compound & system & theory & remark & desorption energy of the etch product [eV] \\
\hline
clean (0001) facet of α-Al$_{2}$O$_{3}$ & reaction AlCl3(THF)2* + 3 H* (on O) → Al vacancy holding 3 H + AlCl3(THF)2(g) at a top Al atom (originally bonded to 3 O), A = 1.37 nm² per surface cell & r2SCAN+rVV10 & not checked against measurements; a state may be metastable; crowded by its periodic images & 2.84 \\
α-AlF$_{3}$ (11-20) & reaction Al(NH3)2* + 3 F* → Al vacancy + AlF3(NH3)2(g) at a top Al atom (originally bonded to 5 F), A = 1.39 nm² per surface cell & r2SCAN+rVV10 & not checked against measurements; a state may be metastable & 5.12 \\